Calculated properties

r²SCAN on r²SCAN+rVV10 geometries gives a C atom (bonded to 2 H, C and Zn, and to Zn of the surface) of intact adsorbed ZnEt2 on hydroxyl-terminated wurtzite ZnO(0001) with bridging OH at a surface density of 5.6 nm⁻² (adsorbate coverage of 0.92 per nm²) (remark: the slab has an unscreened polarization field; at best metastable, as a reacted form is lower; a bond of the surface opens) a C Bader charge (ground state) of -0.40 e, a q_Bader(C) with the core hole (hole charge included) of -1.17 e and a gain in QTAIM electron population of the adsorbate due to the core hole (exaggerates the charge transfer) of 0.27.